a-HfO₂ (6.7 OH/nm²), reaction O-H* + Hf(MeCp)2Me(OMe) → O-Hf(MeCp)2Me* + MeOH (Hf(MeCp)2Me(OMe) = methoxo(methyl)bis(methylcyclopentadienyl)hafnium) at a full inhibitor layer of ethanol (bound by EtOH + OH* → C2H5O* + H2O; 5.9 per nm²), cell footprint 1.19 nm² by HSE06-D3(BJ)//r²SCAN+rVV10 (remark: not checked against measurements; a surface atom is drawn up, over an unknown barrier; an unconfirmed saddle; one patch of a glass that a learned potential made) → transition-state energy (relative to the separated reactants) 2.07 eV, activation barrier (from the adsorbed state) 2.98 eV, shift of the transition-state energy by the inhibitor (inhibited less uninhibited surface, each at its best site) 2.92 eV